| crystal | system | functional | remark | result |
|---|---|---|---|---|
| amorphous oxide with a metal composition of In:Ga:Zn = 2:3:1 | Zn atom (neighbours O at 1.93, 1.96, 1.99 and 2.05 Å; nearest metal Ga at 2.98 Å), defect-free, quenched sample 2 | DFT-r2SCAN | not checked against measurements; a learned potential made the glass | initial-state contribution to the Zn 1s binding energy shift from the average over Zn atoms in the defect-free film 0.13 eV |
| low-density a-InGaZnO4 model with ρ = 5.24 g·cm⁻³ | Zn atom (bonded to 4 O; 3.52 Å from the defect) at an O vacancy holding one H (charge +1; as H on metal; the missing O was bonded to 1 In, 2 Ga and 1 Zn; nearest metals Ga at 2.0 Å, Ga at 2.0 Å, Zn at 2.1 Å, In at 2.4 Å and Zn at 3.7 Å) | DFT-r2SCAN | not checked against measurements; a learned potential made the glass; the structure isn't a minimum in HSE06; without the cell's charged background, about 0.2 eV higher per unit of positive charge; with the core hole its sign may differ | initial-state contribution to the Zn 1s binding energy shift from the average over Zn atoms in the defect-free film 0.00 eV; initial-state Zn 1s core-level binding energy shift relative to the same atom in the defect-free structure 0.17 eV |
| amorphous InZnO_x (In/Zn = 1/1) | Zn atom (bonded to 4 O; 2.60 Å from the defect) at an O vacancy holding one H (charge +1; as H on metal; the missing O was bonded to 3 In and 1 Zn; nearest metals In at 2.0 Å, In at 2.3 Å, In at 2.5 Å, Zn at 2.6 Å and Zn at 2.6 Å) | DFT-r2SCAN | not checked against measurements; a learned potential made the glass; without the cell's charged background, about 0.2 eV higher per unit of positive charge; with the core hole its sign may differ | initial-state contribution to the Zn 1s binding energy shift from the average over Zn atoms in the defect-free film 0.02 eV; initial-state Zn 1s core-level binding energy shift relative to the same atom in the defect-free structure -0.15 eV |
| amorphous GaZnO_x (Ga/Zn = 1/2) | Zn atom (bonded to 4 O; to 5 O without the defect; 2.03 Å from the defect) at an O vacancy (charge 0; the missing O was bonded to 2 Ga and 1 Zn; nearest metals Ga at 1.5 Å, Ga at 1.6 Å, Zn at 2.0 Å, Zn at 2.7 Å and Zn at 3.6 Å) | DFT-r2SCAN | not checked against measurements; a learned potential made the glass; with the core hole its sign may differ | initial-state contribution to the Zn 1s binding energy shift from the average over Zn atoms in the defect-free film 0.90 eV; initial-state Zn 1s core-level binding energy shift relative to the same atom in the defect-free structure 0.90 eV |
| amorphous In-Ga-Zn oxide (In:Ga:Zn = 1:1:2) | Zn atom (bonded to 4 O; 3.91 Å from the defect) at an O vacancy holding one H (charge +1; as H on metal; the missing O was bonded to 1 In, 1 Ga and 2 Zn; nearest metals Zn at 1.9 Å, Ga at 1.9 Å, In at 2.2 Å, Zn at 2.4 Å and In at 3.4 Å) | DFT-r2SCAN | not checked against measurements; a learned potential made the glass; without the cell's charged background, about 0.2 eV higher per unit of positive charge; with the core hole its sign may differ | initial-state contribution to the Zn 1s binding energy shift from the average over Zn atoms in the defect-free film 0.17 eV; initial-state Zn 1s core-level binding energy shift relative to the same atom in the defect-free structure 0.04 eV |
| amorphous oxide with a metal composition of In:Ga:Zn = 2:1:1 | Zn atom (neighbours O at 1.88, 1.95, 1.97 and 2.00 Å; nearest metal In at 3.03 Å), defect-free, quenched sample 4 | DFT-r2SCAN | not checked against measurements; a learned potential made the glass | initial-state contribution to the Zn 1s binding energy shift from the average over Zn atoms in the defect-free film -0.47 eV |
| amorphous oxide with a metal composition of In:Ga:Zn = 1:3:2 | Zn atom (bonded to 4 O; 2.55 Å from the defect) at interstitial H (charge -1; as a hydroxyl; nearest metals Ga at 2.4 Å, Zn at 2.5 Å, In at 3.1 Å, Ga at 3.4 Å and Zn at 3.7 Å) | DFT-r2SCAN | not checked against measurements; a learned potential made the glass; it may ionize in a larger cell; metals trap two of the electrons, and in HSE06 such forms are almost never as stable as charge +1; without the cell's charged background, about 0.2 eV higher per unit of positive charge; with the core hole its sign may differ | initial-state contribution to the Zn 1s binding energy shift from the average over Zn atoms in the defect-free film 0.28 eV; initial-state Zn 1s core-level binding energy shift relative to the same atom in the defect-free structure 0.46 eV |
| amorphous oxide with a metal composition of In:Ga:Zn = 2:1:2 | Zn atom (bonded to 4 O; 2.49 Å from the defect) at an O vacancy holding two H (charge 0; as two H on metals; the missing O was bonded to 3 In and 1 Ga; nearest metals Ga at 1.9 Å, In at 2.3 Å, In at 2.6 Å, In at 2.6 Å and Ga at 3.3 Å) | DFT-r2SCAN | not checked against measurements; a learned potential made the glass; with the core hole its sign may differ | initial-state contribution to the Zn 1s binding energy shift from the average over Zn atoms in the defect-free film 0.17 eV; initial-state Zn 1s core-level binding energy shift relative to the same atom in the defect-free structure 0.06 eV |
| amorphous oxide with a metal composition of In:Ga:Zn = 2:1:3 | Zn atom (bonded to 4 O; 3.04 Å from the defect) at interstitial H (charge +1; as a hydroxyl; nearest metals In at 2.3 Å, Zn at 2.5 Å, In at 2.6 Å, Zn at 3.0 Å and In at 3.1 Å) | DFT-r2SCAN | not checked against measurements; a learned potential made the glass; without the cell's charged background, about 0.2 eV higher per unit of positive charge; with the core hole its sign may differ | initial-state contribution to the Zn 1s binding energy shift from the average over Zn atoms in the defect-free film -0.27 eV; initial-state Zn 1s core-level binding energy shift relative to the same atom in the defect-free structure 0.11 eV |
| amorphous oxide with a metal composition of In:Ga:Zn = 1:3:6 | Zn atom (bonded to 4 O; 3.43 Å from the defect) at an O vacancy holding one H (charge +1; as H on metal; the missing O was bonded to 1 Ga and 3 Zn; nearest metals Zn at 1.8 Å, Zn at 1.9 Å, Zn at 2.3 Å, Ga at 2.8 Å and Zn at 3.3 Å) | DFT-r2SCAN | not checked against measurements; a learned potential made the glass; without the cell's charged background, about 0.2 eV higher per unit of positive charge; with the core hole its sign may differ | initial-state contribution to the Zn 1s binding energy shift from the average over Zn atoms in the defect-free film 0.00 eV; initial-state Zn 1s core-level binding energy shift relative to the same atom in the defect-free structure 0.08 eV |
| amorphous InZnO_x (In/Zn = 1/3) | Zn atom (bonded to 4 O; 3.79 Å from the defect) at interstitial H (charge -1; as a hydroxyl; nearest metals Zn at 2.2 Å, Zn at 2.4 Å, Zn at 2.4 Å, In at 2.6 Å and Zn at 2.7 Å) | DFT-r2SCAN | not checked against measurements; a learned potential made the glass; it may ionize in a larger cell; metals trap two of the electrons, and in HSE06 such forms are almost never as stable as charge +1; includes a lasting rearrangement of the glass; without the cell's charged background, about 0.2 eV higher per unit of positive charge; with the core hole its sign may differ | initial-state contribution to the Zn 1s binding energy shift from the average over Zn atoms in the defect-free film 0.35 eV; initial-state Zn 1s core-level binding energy shift relative to the same atom in the defect-free structure -0.04 eV |
| amorphous oxide with a metal composition of In:Ga:Zn = 4:2:3 | Zn atom (bonded to 4 O; 3.05 Å from the defect) at interstitial H (charge -1; as H on metal; nearest metals Zn at 1.7 Å, In at 2.0 Å, Ga at 2.5 Å, Zn at 3.0 Å and In at 3.1 Å) | DFT-r2SCAN | not checked against measurements; a learned potential made the glass; usually not the lowest form at this charge; includes a lasting rearrangement of the glass; without the cell's charged background, about 0.2 eV higher per unit of positive charge; with the core hole its sign may differ | initial-state contribution to the Zn 1s binding energy shift from the average over Zn atoms in the defect-free film 0.12 eV; initial-state Zn 1s core-level binding energy shift relative to the same atom in the defect-free structure 0.18 eV |
| amorphous InZnO_x (In/Zn = 2/1) | Zn atom (bonded to 4 O; 2.32 Å from the defect) at interstitial H (charge +1; as a hydroxyl; nearest metals Zn at 2.3 Å, In at 2.6 Å, In at 2.6 Å, Zn at 2.6 Å and In at 2.9 Å) | DFT-r2SCAN | not checked against measurements; a learned potential made the glass; without the cell's charged background, about 0.2 eV higher per unit of positive charge; with the core hole its sign may differ | initial-state contribution to the Zn 1s binding energy shift from the average over Zn atoms in the defect-free film 0.15 eV; initial-state Zn 1s core-level binding energy shift relative to the same atom in the defect-free structure 0.13 eV |
| amorphous In-Ga-Zn oxide (In:Ga:Zn = 3:1:1) | Zn atom (bonded to 3 O; to 4 O without the defect; 2.63 Å from the defect) at an O vacancy holding one H (charge +1; as H on metal; the missing O was bonded to 2 In and 2 Zn; nearest metals Zn at 2.0 Å, In at 2.1 Å, In at 2.4 Å, Zn at 2.6 Å and Zn at 3.1 Å) | DFT-r2SCAN | not checked against measurements; a learned potential made the glass; without the cell's charged background, about 0.2 eV higher per unit of positive charge; with the core hole its sign may differ | initial-state contribution to the Zn 1s binding energy shift from the average over Zn atoms in the defect-free film 0.75 eV; initial-state Zn 1s core-level binding energy shift relative to the same atom in the defect-free structure 0.82 eV |
| amorphous InZnO_x (In/Zn = 1/5) | Zn atom (bonded to 4 O; 3.83 Å from the defect) at an O vacancy (charge 0; the missing O was bonded to 4 Zn; nearest metals Zn at 1.4 Å, Zn at 1.7 Å, Zn at 2.1 Å, Zn at 2.5 Å and Zn at 3.6 Å) | DFT-r2SCAN | not checked against measurements; a learned potential made the glass; with the core hole its sign may differ | initial-state contribution to the Zn 1s binding energy shift from the average over Zn atoms in the defect-free film 1.09 eV; initial-state Zn 1s core-level binding energy shift relative to the same atom in the defect-free structure 0.14 eV |
| amorphous oxide with a metal composition of In:Ga:Zn = 3:2:1 | Zn atom (bonded to 5 O; 4.00 Å from the defect) at an O vacancy (charge 0; the missing O was bonded to 3 In and 1 Ga; nearest metals Ga at 1.4 Å, In at 1.8 Å, In at 2.3 Å, In at 2.9 Å and Ga at 3.7 Å) | DFT-r2SCAN | not checked against measurements; a learned potential made the glass; the structure isn't a minimum in HSE06; with the core hole its sign may differ | initial-state contribution to the Zn 1s binding energy shift from the average over Zn atoms in the defect-free film -0.05 eV; initial-state Zn 1s core-level binding energy shift relative to the same atom in the defect-free structure 0.02 eV |
| amorphous oxide with a metal composition of In:Ga:Zn = 1:2:1 | Zn atom (bonded to 4 O; 3.64 Å from the defect) at an O vacancy (charge +2; the missing O was bonded to 1 In, 1 Ga and 1 Zn; nearest metals Zn at 2.1 Å, Ga at 2.7 Å, In at 2.9 Å, Zn at 3.4 Å and Ga at 3.5 Å) | DFT-r2SCAN | not checked against measurements; a learned potential made the glass; includes a lasting rearrangement of the glass; without the cell's charged background, about 0.2 eV higher per unit of positive charge; with the core hole its sign may differ | initial-state contribution to the Zn 1s binding energy shift from the average over Zn atoms in the defect-free film 0.47 eV; initial-state Zn 1s core-level binding energy shift relative to the same atom in the defect-free structure 0.12 eV |
| amorphous InZnO_x (In/Zn = 1/2) | Zn atom (bonded to 5 O; 3.36 Å from the defect) at an O vacancy (charge +2; the missing O was bonded to 3 In and 2 Zn; nearest metals Zn at 2.2 Å, In at 2.4 Å, In at 2.4 Å, Zn at 2.4 Å and In at 2.6 Å) | DFT-r2SCAN | not checked against measurements; a learned potential made the glass; without the cell's charged background, about 0.2 eV higher per unit of positive charge; with the core hole its sign may differ | initial-state contribution to the Zn 1s binding energy shift from the average over Zn atoms in the defect-free film 0.09 eV; initial-state Zn 1s core-level binding energy shift relative to the same atom in the defect-free structure 0.05 eV |
| amorphous oxide with a metal composition of In:Ga:Zn = 5:1:3 | Zn atom (bonded to 4 O; 3.39 Å from the defect) at interstitial H (charge -1; as a hydroxyl; nearest metals Zn at 2.4 Å, Zn at 2.4 Å, In at 2.7 Å, In at 2.7 Å and Ga at 2.7 Å) | DFT-r2SCAN | not checked against measurements; a learned potential made the glass; it may ionize in a larger cell; metals trap two of the electrons, and in HSE06 such forms are almost never as stable as charge +1; without the cell's charged background, about 0.2 eV higher per unit of positive charge; with the core hole its sign may differ | initial-state contribution to the Zn 1s binding energy shift from the average over Zn atoms in the defect-free film 0.37 eV; initial-state Zn 1s core-level binding energy shift relative to the same atom in the defect-free structure 0.18 eV |
| amorphous oxide with a metal composition of In:Ga:Zn = 1:1:4 | Zn atom (bonded to 4 O; 2.08 Å from the defect) at an O vacancy (charge +2; the missing O was bonded to 4 Zn; nearest metals Zn at 2.0 Å, Zn at 2.1 Å, Zn at 2.2 Å, Zn at 2.8 Å and Zn at 3.3 Å) | DFT-r2SCAN | not checked against measurements; a learned potential made the glass; without the cell's charged background, about 0.2 eV higher per unit of positive charge; with the core hole its sign may differ | initial-state contribution to the Zn 1s binding energy shift from the average over Zn atoms in the defect-free film 0.18 eV; initial-state Zn 1s core-level binding energy shift relative to the same atom in the defect-free structure 0.22 eV |
| amorphous GaZnO_x (Ga/Zn = 1/1) | Zn atom (neighbours O at 1.98, 2.04 and 2.09 Å; H at 1.68 Å; nearest metal Zn at 2.98 Å; 1.6 Å from the defect) at an O vacancy holding one H (charge +1; as H on metal; the missing O was bonded to 2 Ga and 2 Zn; nearest metals Zn at 1.6 Å, Zn at 1.9 Å, Ga at 3.1 Å, Zn at 3.1 Å and Ga at 3.2 Å) | DFT-r2SCAN | not checked against measurements; a learned potential made the glass; includes a lasting rearrangement of the glass; without the cell's charged background, about 0.2 eV higher per unit of positive charge; with the core hole its sign may differ | initial-state contribution to the Zn 1s binding energy shift from the average over Zn atoms in the defect-free film 0.48 eV; initial-state Zn 1s core-level binding energy shift relative to the same atom in the defect-free structure 0.19 eV |
| amorphous oxide with a metal composition of In:Ga:Zn = 3:1:2 | Zn atom (bonded to 4 O; 2.82 Å from the defect) at interstitial H (charge -1; as H on metal; nearest metals In at 1.8 Å, Zn at 1.8 Å, In at 2.8 Å, Zn at 2.8 Å and Zn at 3.0 Å) | DFT-r2SCAN | not checked against measurements; a learned potential made the glass; usually not the lowest form at this charge; includes a lasting rearrangement of the glass; without the cell's charged background, about 0.2 eV higher per unit of positive charge; with the core hole its sign may differ | initial-state contribution to the Zn 1s binding energy shift from the average over Zn atoms in the defect-free film 0.14 eV; initial-state Zn 1s core-level binding energy shift relative to the same atom in the defect-free structure 0.18 eV |